Task: estimate the SCAN result for a monoclinic Ga2AlP3(010) slab in Cc (17.3 Å film) (remark: doubtful: it includes the strain energy of another functional's geometry).
Answer: surface energy 1.0 J/m²